Within HSE06 hybrid DFT, the complex formed by S on the N site and S on the N site in 2H-aluminium nitride (charge -1, spin 1/2, about Cs symmetry, nucleus: N with 4 Al at 1.83 to 1.89 Å, 1.89 Å from the atom with the most spin, mean of 2 alike) is found to have a nitrogen-14 hyperfine interaction tensor eigenvalue closest to zero of 37.1 MHz, a ¹⁴N principal hyperfine coupling constant (middle by magnitude) of 37.3 MHz, a ¹⁴N HFC tensor principal value of greatest magnitude of 43.2 MHz and a core-polarization contribution to the ¹⁴N isotropic hyperfine coupling constant of -1.15 MHz.